Calculated properties

- Mg₂GeO₄ [#74], Bi_Ge center, 25% Bi substitution: AM05 theoretical energy gap between occupied and unoccupied states 0.000 eV
- Mo3VS4Se4 [Imm2], Fe substituting for Mo (next to 4 S and 2 Se), 1 in 6: DFT-PBEsol (remark: doubtful: it includes the strain energy of another functional's geometry) substitution energy 1.2 eV
- Al₃P₂Sb [#119], Si_Al center (next to 2 P and 2 Sb), 1 out of 15: MACE-MPA-0+D3(BJ) (machine-learned potential) substitution energy 0.9 eV
- CoPd₃Ni₃ [#160], (112̄0) surface, 3.9 Å thin film: MACE-MPA-0 (machine-learned potential) surface energy per unit area 1.8 J/m²